Computed values

compound; symmetry; case; method; remark; result
TlCoB2O6; R-3, No. 148; Mn_Co, 1 in 4; PBEsol+SOC; doubtful: the moment doesn't fit the electron count, so bands are partly filled on this k-mesh; "net spin moment of the cell 10.22 μB; largest spin moment on one atom 2.757 μB; largest orbital moment on one atom, in size 0.193 μB"
In3Ga2P5; C2, No. 5; neutral V_In (site 2 of 2), 30-atom cell; DFT-LDA; doubtful: the moment doesn't fit the electron count, so bands are partly filled on this k-mesh; "net spin moment of the cell 1.443 μB; largest spin moment on one atom 0.493 μB"
RuNi2Cu; Cm, No. 8; Zn_Cu, 1 in 9; GAM; doubtful; net spin moment of the cell 17.28 μB
KLiSO4; P63; Cl substituting for O (2-fold site), 1 in 24; optB86b-vdW; -; "net spin moment of the cell 1 μB; largest spin moment on one atom 0.256 μB"
ScIn2N3; P-3m1, No. 164; Ti_Sc, 1 in 4; r2SCAN+D3(BJ); -; "net spin moment of the cell 0.958 μB; largest spin moment on one atom 0.701 μB"
TlOCl; -; S substituting for Cl in a sheet, 1 in 8; TASK; -; "net spin moment of the cell 1 μB; largest spin moment on one atom 0.629 μB"
Cd4Zn2S5Te; P3m1; neutral Zn vacancy (next to 4 S), 36-atom cell; r2SCAN+rVV10; doubtful: the moment doesn't fit the electron count, so bands are partly filled on this k-mesh; "net spin moment of the cell 1 μB; largest spin moment on one atom 0.261 μB"
K2NiF4-type Ba2SnO4; -; Ca_Sn, 1 in 5; r²SCAN; -; "net spin moment of the cell 2 μB; largest spin moment on one atom 0.408 μB"
HfGeO4; C2/c, No. 15; Ag_Hf, 1 in 4; DFT-LDA; -; "net spin moment of the cell 0.985 μB; largest spin moment on one atom 0.283 μB"
Pb4SSe2Te; P2/m, No. 10; neutral Pb_Te, 32-atom cell; r2SCAN+rVV10; doubtful: the moment doesn't fit the electron count, so bands are partly filled on this k-mesh; "net spin moment of the cell 1.662 μB; largest spin moment on one atom 0.419 μB"
monoclinic GaTe; C2/m; Hg substituting for Ga (site 1 of 3), 1 in 18; mTASK; doubtful; "net spin moment of the cell 0.355 μB; largest spin moment on one atom 0.041 μB"
In2GaAl3Sb6; P-4m2, No. 115; neutral Al_i, 24-atom cell; DD-r2SCANH; doubtful; "net spin moment of the cell 0.000 μB; largest spin moment on one atom 0.000 μB"
YPdAs; P31m, No. 157; neutral V_As (next to 3 Pd and 6 Y), 27-atom cell; HSE; doubtful; "net spin moment of the cell 0.250 μB; largest spin moment on one atom 0.016 μB"
Cd3Sn3WO12; R3, No. 146; neutral V_Sn, 38-atom cell; GGA-PBEsol; -; "net spin moment of the cell 4 μB; largest spin moment on one atom 0.528 μB"
Mg2CuAlSe4; I-42m; Fe substituting for Mg, 1 in 8; GGA-PBEsol; -; "net spin moment of the cell 3.999 μB; largest spin moment on one atom 3.173 μB"
In4Al3P3As4; Cm, No. 8; Ge_Al (site 2 of 3), 1 in 9; GGA-PBEsol; doubtful; "net spin moment of the cell 0.109 μB; largest spin moment on one atom 0.015 μB"
WAl5; P6322, No. 182; Fe_Al (site 2 of 3), 1 in 40; GGA-PBEsol; doubtful; net spin moment of the cell 2.609 μB
2H-ScCuO2; P63/mmc, No. 194; copper-site vanadium, 12.5% V; r²SCAN; -; "net spin moment of the cell 2.1 μB; largest spin moment on one atom 1.547 μB"
InAl3PAs3; P3m1, No. 156; neutral H_i, 48-atom cell; r2SCAN+D3(BJ)-ATM; -; "net spin moment of the cell 1 μB; largest spin moment on one atom 0.076 μB"
sodalite-type Ca4Al6O13; -; Pb_Al, 1 in 12; DFT-LDA; -; "net spin moment of the cell 0.999 μB; largest spin moment on one atom 0.178 μB"
KNa2NiO2; I4/mmm, No. 139; neutral V_Ni, 30-atom cell; HSE; -; "net spin moment of the cell 5 μB; largest spin moment on one atom 1.024 μB"
Na3Ag3Mn3Te5S; Cm; close pair; r2SCAN+rVV10; not the ground state; "net spin moment of the cell 30 μB; largest spin moment on one atom 4.556 μB"
Rb3KAu2Sb2; Pm, No. 6; neutral V_Rb (site 3 of 3), 32-atom cell; r2SCAN+D3(BJ); -; "net spin moment of the cell 1 μB; largest spin moment on one atom 0.072 μB"
stannite-type Cu2ZnSnS4; -; Mn_Sn, 1 in 4; r2SCAN+rVV10; doubtful: the moment doesn't fit the electron count, so bands are partly filled on this k-mesh; "net spin moment of the cell 3.111 μB; largest spin moment on one atom 3.877 μB"
YbNi4Au; F-43m; neutral Yb vacancy, 24-atom cell; AM05; "doubtful; 4f moments left out"; net spin moment of the cell 0.003 μB
ZnAl2O4 spinel; Fd-3m, No. 227; Rh_Zn, 1 in 8; r²SCAN; -; "net spin moment of the cell 3 μB; largest spin moment on one atom 2.223 μB"
CdCN2; R-3m, No. 166; Mo_Cd, 1 in 8; TM; -; "net spin moment of the cell 2.095 μB; largest spin moment on one atom 2.043 μB"
CsMnTe2; P-1, No. 2; neutral V_Te (8-fold site), 32-atom cell; r2SCAN+rVV10; doubtful: the moment doesn't fit the electron count, so bands are partly filled on this k-mesh; "net spin moment of the cell 1.587 μB; largest spin moment on one atom 4.364 μB"
InGa3Al4Se8; P3m1, No. 156; Pb_Ga (site 3 of 3), 1 in 9; rVV10; doubtful; "net spin moment of the cell 0.250 μB; largest spin moment on one atom 0.032 μB"
CsGdS2; R-3m, No. 166; neutral V_Gd, 28-atom cell; GGA-PBEsol; -; "net spin moment of the cell 39 μB; largest spin moment on one atom 6.904 μB"
tetragonal SrTiO3; I4/mcm; K substituting for Sr, 1 in 8; GGA-PBEsol; doubtful; "net spin moment of the cell 0.419 μB; largest spin moment on one atom 0.025 μB"
α-WO3; P4/ncc, No. 130; Pd_W, 1 in 8; r2SCAN+rVV10; -; "net spin moment of the cell 2 μB; largest spin moment on one atom 0.875 μB"